Crystal & Symmetry & Case & Theory & Remark & Result \\
\hline
CoNi3Si4 & R3, no. 146 & - & PBEsol & - & density of states at the Fermi energy 0.238 states/eV per atom \\
PdNiSi & F-43m, no. 216 & - & PBE & - & density of states at the Fermi energy 0.606 states/eV per atom; Fermi-surface average of vF 6.707 10⁵ m/s; elastic stiffness c11 165.2 GPa; elastic stiffness c12 142.2 GPa; elastic stiffness c44 -9.92 GPa \\
VSSe & P-3m1, no. 164 & lattice parameters set to TiSSe values & PBE+D3(BJ) & - & density of states at the Fermi energy 0.405 states/eV per atom; spin polarization near the Fermi level -54.57 %; largest local spin magnetic moment μ_spin 0.764 μB \\
Fe4Ni & C2/m & +3% biaxial strain in the (100) plane & PBE & - & density of states at the Fermi energy 0.869 states/eV per atom; spin polarization near the Fermi level -63.52 %; largest local spin magnetic moment μ_spin 2.638 μB; energy relative to the unstrained structure 8.236 meV atom⁻¹; mean in-plane stress σ∥ (positive = tensile) 1.932 GPa \\
TiCo & P4/nmm, no. 129 & - & PBE & - & density of states at the Fermi energy 0.985 states/eV per atom; Fermi-surface average of vF 2.174 10⁵ m/s; spin polarization near the Fermi level -18.67 %; largest local spin magnetic moment μ_spin 1.070 μB \\
WAsI & P-6m2, no. 187 & P = 2 GPa & PBE+D3(BJ) & - & density of states at the Fermi energy 0.758 states/eV per atom \\
Ag2Ga & P-62m & - & rSCAN & doubtful & density of states at the Fermi energy 0.348 states/eV per atom \\
TiSnSe4 & P-3m1, no. 164 & - & LDA & - & density of states at the Fermi energy 0.231 states/eV per atom \\
NaCuInGaO4 & P3m1, no. 156 & - & PBE+rVV10L & - & density of states at the Fermi energy 0.164 states/eV per atom \\
ordered Sn0.5Ge0.5 & C2/m, no. 12 & - & PBEsol & - & density of states at the Fermi energy 0.474 states/eV per atom \\
TiVSi2 & Cmmm, no. 65 & P = 8 GPa & RPBE & - & density of states at the Fermi energy 0.647 states/eV per atom \\
MoP & P-6m2 & - & PBEsol & - & density of states at the Fermi energy 0.378 states/eV per atom; Fermi-surface average of vF 6.359 10⁵ m/s \\